Q: What does DFT-r2SCAN give for intermetallic BaMg<sub>3</sub>Zn<sub>2</sub> (space group No. 191) (spin-orbit: if heavy)?
A: The r2SCAN resistivity of a square wire of width 8 nm at 300 K, including any spin-orbit correction is 21.2 μΩ-cm.

Q: What does DFT-r2SCAN give for the neodymium thorium phosphide Nd<sub>5</sub>Th<sub>3</sub>P<sub>8</sub> (space group No. 166)?
A: The phonon-limited electrical resistivity at 300 K in the lowest-resistivity direction is 16.42 μΩ-cm.

Task: estimate the r2SCAN+rVV10 result for the lithium calcium cerium fluoride Li<sub>2</sub>CaCeF<sub>8</sub> (space group No. 82).
Answer: modulus of rigidity 27 GPa and Young's modulus of elasticity 72 GPa

Q: What does DFT-r2SCAN give for intermetallic Sr<sub>2</sub>PdCd<sub>3</sub> (space group No. 8)?
A: The ΔE<sub>f</sub> is -0.5 eV per atom.